First-principles data

PBEsol gives a B dopant on a C site (next to 4 Hf and 2 Ta) in Ta2HfC3 [I4/mmm, #139] (1 in 15) a substitutional energy of 0.7 eV. MACE-MPA-0 (machine-learned potential) predicts that CsRbAl2As2O7 [Imm2] has a bulk elastic modulus of 44 GPa. PBE predicts that Zn4Li4AsP3 [P-43m, #215] has a me* of 0.26 m₀. PBE+D3(BJ) predicts that Ga3AlO6 [R3] has a volume of 10 Å^3/atom.